Simulation summary

formula	space group	theory	r2SCAN electron mean free path at 300 K [nm]
NiIrBe₃ intermetallic	No. 107	phonons alone in r2SCAN, at 300 K	9.9
Mg₂Rh₂B (magnesium rhodium boride)	No. 71	phonons alone in r2SCAN, at 300 K	27.0